Simulation summary

crystal; system; method; remark; result
amorphous Al2O3 film with TaN(001) top and bottom electrodes and 4.8 × 10¹⁴ cm⁻² of extra oxygen; "added Si atom (bonded to 4 O at 1.62 to 1.72 Å; 2.9 Å into the amorphous Al2O3 from the electrode's outer plane) at Si on Al's site (2.9 Å into the amorphous Al2O3 from the electrode's outer plane) in a stack"; r²SCAN ΔSCF; "atoms' shifts narrowly missed their lab check; one small model of the interface; the stack has a lower, rebuilt form; the oxide's binding energies are probably too high"; Si 2p BE (vs. E_F, calibrated to one measured line) 103.46 eV
β-Si3N4(0001) slab covered with 6.0 Cl/nm² and 6.0 NH/nm²; etch step (*N)2(*NH)SiCl + HF(g) → (*N)(*NH)SiClF + *NH (HF breaking the Si-N back bond (to *N)), periodic slab with a lateral area of 1.50 nm²; HSE06-D3(BJ)//r²SCAN+rVV10; not checked against measurements; "ΔE_ads prior to reaction (< 0 when bound) -0.16 eV; energy of reaction (infinitely separated reactants to product) 0.24 eV; reaction energy from separated reactants to product at the most favorable site found 0.14 eV"
a-In-Zn-O (cation ratio In:Zn = 1:2); Zn atom (bonded to 4 O at 1.92 to 2.04 Å) (the lower in coupling of 2 such), defect-free, melt-quenched sample 7; r2SCAN; "such values missed their lab check; a learned potential made the glass"; "⁶⁷Zn quadrupolar coupling constant C_Q 9.4 MHz; EFG asymmetry parameter η 0.75"
the aqueous cleavage of the Si-O bond of Si(SiH3)3-OH (a cluster model of silicon) by OH⁻; 3 further explicit waters, etchant at 1 mol/L, associative path; r²SCAN-D4/SMD//B3LYP-D4; "this method missed its lab check; the change with temperature is unreliable"; log10 of the Eyring rate constant per bond (s⁻¹) at 80 °C and 1 M etchant 4.0